Computed values

CrSeS (P21/m) was studied in r²SCAN+SOC, where its m_orb(Cr) for M ∥ [203] equals -0.010 μ_B, its m_orb(Se) for M ∥ [203] equals 0.007 μ_B, its m_orb(S) for M ∥ [203] equals -0.003 μ_B, its μ_orb of Cr (spins ∥ [1 0 −0.81]) equals -0.014 μ_B, its μ_orb of Se (spins ∥ [1 0 −0.81]) equals 0.007 μ_B and its μ_orb of S (spins ∥ [1 0 −0.81]) equals -0.002 μ_B.